[hybrid DFT (HSE06)] PtCo2Y5 [Fmmm], Fe_Co center, 1 in 8: density of states within about 0.4 eV of the Fermi level = 0.644 states/eV per atom
[hybrid DFT (HSE06)] Al12W [Im-3]: density of states within about 0.4 eV of the Fermi level = 0.267 states/eV per atom
[DFT-PBEsol] ScS [P63/mmc], (11-20) facet, 5.4 Å film: density of states within about 0.4 eV of the Fermi level = 0.570 states/eV per atom
[optB88-vdW] CuO [P42/mmc], Sb_Cu center, 1 in 16 (remark: doubtful: the cells may be in different spin or electronic states, so their differences needn't come from the stated change): density of states within about 0.4 eV of the Fermi level = 0.580 states/eV per atom
[r2SCAN+SOC] InRh4NbMg2 [P4/mmm]: density of states within about 0.4 eV of the Fermi level = 0.311 states/eV per atom
[DFT (r2SCAN)] AgPdO3 [Cmmm], C_O center (3-fold site), 1 in 18: density of states within about 0.4 eV of the Fermi level = 0.336 states/eV per atom
[hybrid DFT (HSE06)] Cu2SrO3 [Cmmm], F_O center (3-fold site), 5.56% F: density of states within about 0.4 eV of the Fermi level = 0.227 states/eV per atom
[rVV10] PdPt5Se12 [C2/m]: density of states within about 0.4 eV of the Fermi level = 0.297 states/eV per atom
[r2SCAN+SOC] ZnCu3Ca2Ge4 [P-4m2], Ca_i[0] center, 30-atom cell: density of states within about 0.4 eV of the Fermi level = 0.290 states/eV per atom
[DFT (r2SCAN)] Mn3ScS4 [Pm-3m] (remark: not the ground state): density of states within about 0.4 eV of the Fermi level = 0.219 states/eV per atom, spin polarisation near the Fermi level = -89.79 %, shear modulus (Hill average) = 50.66 GPa, Young's modulus (Hill average) = 128.1 GPa, largest spin moment on one atom = 4.385 μB, energy of mixing from ScS and MnS in the Fm-3m structure = -19.82 meV/atom
[optB88-vdW] Al4Ni3Rh [P4/mmm]: density of states within about 0.4 eV of the Fermi level = 0.459 states/eV per atom
[DFT-PBEsol] HfTi3C2N2 [R-3m], O substituting for N, 1 in 8: density of states within about 0.4 eV of the Fermi level = 0.335 states/eV per atom
[DFT-PBEsol] rutile VO2, Cd_V center, 1 in 8: density of states within about 0.4 eV of the Fermi level = 0.449 states/eV per atom, spin polarisation near the Fermi level = 62.74 %, net spin moment of the cell = 4.997 μB, largest spin moment on one atom = 0.968 μB
[DFT-PBEsol] CuCa3 [P4/mmm], Sr_Ca center (12-fold site), 1 in 24: density of states within about 0.4 eV of the Fermi level = 0.927 states/eV per atom
[HISS] Sn3Ge5 [Pmm2]: density of states within about 0.4 eV of the Fermi level = 0.023 states/eV per atom
[WC] AgLa3Mg2 [P4/mmm], Zn_Ag center, 1 in 4: density of states within about 0.4 eV of the Fermi level = 1.056 states/eV per atom